{"compound": "Ge2BiSb3Se8", "space_group": "C222", "method": "MACE-MPA-0 (machine-learned potential)", "volume per atom [Å3/atom]": 27}
{"compound": "Li4SrSe2I2", "space_group": "P4/mmm", "system": "under +4.5% shear between [001] and [100]", "method": "GGA-PBEsol", "strain-induced change in total energy [meV/atom]": 1.296, "shear component of the stress tensor [GPa]": 0.338}